| formula | case | functional | remark | result |
|---|---|---|---|---|
| Al(OEt)3 adsorbed on hydroxylated α-Al2O3(0001), with 15.3 bridging OH per nm² | 0.73 intact molecules per nm² | r2SCAN+rVV10 | - | length of the shortest adsorbate-to-surface Al-O bond 1.82 Å; minimum H-bond length, surface O-H···O (H···acceptor distance) 1.81 Å; largest change in aluminum-oxygen bond length on adsorption 0.064 Å |
| AlCl3 on Si(100)-(2×1) where every dimer carries one OH on one atom and one H on the other, the OH always on the same side of the row | 0.85 intact molecules per nm² | r2SCAN+rVV10 | - | length of the shortest adsorbate-to-surface Al-O bond 1.84 Å; d_min(H···Cl) for O-H···Cl hydrogen bonds donated by the surface 2.37 Å; largest change in aluminum-chlorine bond length on adsorption 0.073 Å |
| AlMe2Cl adsorbed on 4H-SiC(0001), with one OH on each top Si atom | 1.02 intact molecules per nm² | r2SCAN+rVV10 | an idealized termination | length of the shortest adsorbate-to-surface Al-O bond 2.00 Å; d_min(H···Cl) for O-H···Cl hydrogen bonds donated by the surface 2.05 Å; largest change in aluminum-chlorine bond length on adsorption 0.084 Å; largest change in aluminum-carbon bond length on adsorption 0.020 Å |
| Al2Cl6 adsorbed on α-cristobalite SiO2(101) with 4.9 single silanols per nm² | coverage 0.61 per nm², intact | r2SCAN+rVV10 | partly dissociated, with a bond stretched by over 18%; at best metastable, as a reacted form is lower in r2SCAN+rVV10 | length of the shortest adsorbate-to-surface Al-O bond 1.86 Å; d_min(H···Cl) for O-H···Cl hydrogen bonds donated by the surface 2.20 Å; largest change in aluminum-chlorine bond length on adsorption 1.584 Å |
| AlMe2(OiPr) adsorbed on Ru(0001), with a quarter layer of O in hcp hollows (2×2) | 0.99 intact molecules per nm² | vdW-DF2 | - | length of the shortest adsorbate-to-surface Al-O bond 1.89 Å |
| AlMe2Cl adsorbed on Mo(110), with half a layer of O in threefold hollows (2×1) | 0.89 intact molecules per nm² | vdW-DF2 | at best metastable, as a reacted form is lower in r2SCAN+rVV10 | length of the shortest adsorbate-to-surface Al-O bond 1.87 Å |
| AlMe3 adsorbed on hydroxylated hexagonal La2O3(0001), with 10.0 OH per nm² | coverage 0.83 per nm², intact | r2SCAN+rVV10 | one of several forms of this termination; the surface is metastable, as it has a lower form; a bond of the surface opens | length of the shortest adsorbate-to-surface Al-O bond 1.80 Å; largest change in aluminum-carbon bond length on adsorption 0.084 Å |
| AlEt3 adsorbed on β-Si3N4(0001) with 6.0 OH and 6.0 NH per nm² | 0.67 intact molecules per nm² | r2SCAN+rVV10 | the surface is metastable, as it has a lower form | length of the shortest adsorbate-to-surface Al-O bond 1.98 Å; largest change in aluminum-carbon bond length on adsorption 0.035 Å |
| AlMe2(OiPr) adsorbed on hydroxylated rutile SnO2(110), with 4.7 terminal OH and 4.7 bridging OH per nm² | coverage 0.78 per nm², reacted: AlC5H14O (with H from the surface, on O) | r2SCAN+rVV10 | - | length of the shortest adsorbate-to-surface Al-O bond 1.82 Å; length of the shortest adsorbate-to-surface O-H bond 1.06 Å; shortest hydrogen bond (O-H···O), adsorbate H to acceptor 1.40 Å |
| AlMeCl2 adsorbed on hydroxylated anatase TiO2(001), with 4.7 terminal OH per nm² | 0.78 intact molecules per nm² | r2SCAN+rVV10 | the real surface's reconstruction is left out | length of the shortest adsorbate-to-surface Al-O bond 1.84 Å; d_min(H···Cl) for O-H···Cl hydrogen bonds donated by the surface 2.22 Å; largest change in aluminum-chlorine bond length on adsorption 0.075 Å; largest change in aluminum-carbon bond length on adsorption 0.023 Å; largest change in carbon-hydrogen bond length on adsorption 0.007 Å |